DFT results

Within PET-MAD-S 1.6 (machine-learned potential), K2HSBr (P21/m, no. 11) is found to have a softest optical mode frequency at q = 0 (negative if unstable) of 47.17 1/cm.